ScZr4B4C3 (P3m1, #156) | DFT (r2SCAN) | bulk modulus K: 217 GPa
Gd2CuTiO6 (Pmc21) | derived from displacements and Berry phases for the dielectric response (r²SCAN+U) | average frequency ω_avg of the polar lattice vibrations: 201 cm^-1
lithium erbium selenide LiErSe2 (R-3m, #166) | DFT (r2SCAN) | bulk modulus K: 46 GPa
BaCu2Zn9 intermetallic (I41/amd, #141), (112) facet | DFT (r2SCAN) | workfunction: 3.63 eV
La4Se3S (Pm-3m) | r²SCAN+rVV10, for the best-conducting or the mean polarisation (remark: above a zero of ε1 at 2.15 eV that is too damped to count) | lowest plasmon energy (best-conducting or mean polarization): 11.54 eV
HfZrCu (P4/nmm), (116) surface | DFT (r2SCAN) | workfunction: 3.40 eV
yttrium gold scandium sulfide YAu8Sc7S16 (R-3m, #166) | r²SCANh | calculated band gap with SOC: 2.00 eV | D_calc: 5.57 g/cm^3 | energy relative to the most stable decomposition products: 33 meV/atom
SnP2O6 (R-3, #148), temperature: 300, grain: 20 | Boltzmann equation in PET-MAD, on a structure that the potential relaxed and DFT didn't | direction-averaged κL for 20 nm grains at 300 K from the phonon BTE with an MLIP: 4.30 W/m·K
Ta2MoZnGa intermetallic (Cmmm, #65) | r²SCAN+rVV10 | net magnetization: 0.00 μB per atom
copper scandium selenide Cu9Sc5Se12 (Cm, #8), temperature: 300, bands: hse06, carriers: electrons, doping: 19 | AMSET without the carriers' screening of phonons (r²SCAN's bands fitted to HSE06's, with spin-orbit coupling) | S (AMSET, ne = 10¹⁹ cm⁻³, T = 300 K): -368 μV/K | AMSET power factor at 300 K and optimal electron doping: 11.9 μW/(cm K²) | n-type PF_max at 300 K (AMSET, best axis): 17.6 μW/(cm K²) | n-type power factor anisotropy at 300 K (AMSET, best-axis peak over worst-axis value at the same doping): 8.2 | peak dimensionless figure of merit for electron carriers at 300 K with an assumed phonon thermal conductivity κph: 0.30
CaSn2O5 (Cmcm) | G0W0 with spin-orbit coupling | calculated energy band gap: 3.84 eV
copper telluride Cu5Te4 (Amm2, #38) | DFT (r2SCAN) | calculated energy band gap: 0.00 eV
Hg4PbBi3 intermetallic (I4/mmm, #139) | DFT (r2SCAN) | heat of formation: 0.14 eV atom⁻¹
Mg2Ti3WN6 (R3m) | DFT (r2SCAN) | average volume per atom: 9.7 Å³ per atom
Bi(IO3)(SeO4) (P21/c, #14) | r²SCAN+rVV10 | net magnetization: 0.00 μB per atom
C22H3 (P-1, #2) | r²SCAN+rVV10 | heat of formation: 0.00 eV atom⁻¹
Hf3TiN4 (Pm-3m) | DFT (r2SCAN) | calculated energy band gap: 0.00 eV
silver ruthenium telluride Ag2Ru3Te7 (Pmn21, #31), gap: HSE06, wavelength: 438, period: 120, width: 36, height: 180 | r²SCAN, with independent particles | film RI at 438 nm: 3.97 | thin-film extinction coefficient (k) at λ = 438 nm: 2.56
La2YMg2 intermetallic (R-3m, #166), (11-20) facet | DFT (r2SCAN) | workfunction: 3.38 eV
cobalt scandium oxide CoSc3O6 (R-3, #148), temperature: 300 | Boltzmann equation in PET-MAD, on a structure that the potential relaxed and DFT didn't | mean LTC at 300 K (phonon Boltzmann equation, machine-learned force field): 17.12 W/m·K | largest principal value of the lattice thermal conductivity tensor at 300 K (machine learning interatomic potential, phonon BTE): 17.73 W/m·K | κL along the lowest-κ direction at 300 K (MLIP, BTE): 15.88 W/m·K | κL,max/κL,min at 300 K (MLIP, BTE): 1.12 | orientation-averaged phonon thermal conductivity at 300 K excluding phonon-isotope scattering (BTE with MLIP force constants): 17.12 W/m·K | average phonon broadening relative to mode frequency at 300 K from the BTE with a machine-learning force field: 0.96 %
thallium radium selenide Tl4RaSe7 (Cmm2, #35), no spin | r²SCAN+rVV10 | heat of formation: -0.56 eV atom⁻¹
Cu3Al intermetallic (I4/mmm, #139), (111) facet | DFT-PBEsol | workfunction: 4.69 eV
ordered ZnSe0.5S0.5 (P-4m2, #115) | DFT (r2SCAN) | D_calc: 4.76 g/cm^3 | energy relative to the most stable decomposition products: 10 meV/atom | cohesive energy: 3.00 eV atom⁻¹
nine-layer rhombohedral BaRuO3, double counting: fixed, bands: r2scan, kelvin: 600 | r²SCAN+DMFT at 600 K with a fixed double counting | resistivity change with the assumed scattering rate scaled by 0.1: 46 %
sodium calcium tin chloride NaCaSnCl5 (Cm, #8) | hybrid DFT (HSE06) | calculated energy band gap: 3.15 eV
lanthanum oxide La2O (P4/mmm, #123) | DFT (r2SCAN) | net magnetization: 0.00 μB per atom
CaMg2Bi2 intermetallic (R-3m, #166) | HSE06+D3 | calculated direct gap Eg^dir: 0.99 eV | D_calc: 5.79 g/cm^3 | energy relative to the most stable decomposition products: 104 meV/atom; vs experiment: CaMg2Bi2 (Al2CaSi2 type, P-3m1): density 5.8 g/cm³ (direct density measurement)
scandium iridium selenide ScIrSe3 (P21/c, #14), no spin | r²SCAN+rVV10 | bulk modulus K: 102 GPa
magnesium silver antimonide Mg5Ag2Sb4 (I-4, #82), (001) facet | DFT (r2SCAN) | surface energy γ: 0.55 J m⁻²
PdCu3Al8 (Pm-3m) | DFT (r2SCAN) | bulk modulus K: 111 GPa
ZnSb2O6 (P42/mnm, #136), temperature: 300 | hybrid DFT (HSE06) | BTE-predicted c-direction phonon thermal conductivity κph at 300 K in HSE06: 20.11 W/m·K
Mg3TaN3F (Pm-3m) | DFT-PBEsol | G-modulus: 136 GPa | Young's modulus E: 331 GPa